Compound, Symmetry, Case, Theory, Remark, Result
hexagonal La2O3, -, "vacancy on the oxygen sublattice complexed with a strontium-on-lanthanum substitution, -1 charge state, on the 6-fold coordinated O site (O–La = 2.73 Å)", DFT (r2SCAN), "such values missed their lab check, which had only other elements", "initial-state ΔEB(La 3d) w.r.t. perfect crystal (avg. of 2 atoms at r = 3.1 Å from defect center, lower-valued of 2 site types at this r) -0.27 eV; mean La 3d BE shift vs. defect-free bulk in the initial-state approximation (2 atoms 3.1 Å from the defect centre, higher-valued of 2 groups at this distance) -0.21 eV; initial-state La 3d core-level binding energy shift relative to the pristine crystal for an atom 4.2 Å from the defect center -0.23 eV"
rhombohedral LaAlO3, R-3c, "oxygen–aluminum divacancy, q = -3", DFT (r2SCAN), "such values missed their lab check, which had only other elements", "initial-state La 3d core-level binding energy shift relative to the pristine crystal for an atom 2.6 Å from the defect center -0.50 eV; initial-state La 3d core-level binding-energy shift relative to the perfect crystal, averaged over 2 atoms 2.7 Å from the defect center -0.62 eV; initial-state La 3d core-level binding energy shift relative to the pristine crystal for an atom 2.8 Å from the defect center -0.72 eV; initial-state Al 2p core-level binding energy shift relative to the pristine crystal for an atom 2.8 Å from the defect center -0.44 eV; initial-state La 3d core-level binding-energy shift relative to the perfect crystal, averaged over 2 atoms 3.7 Å from the defect center -0.35 eV"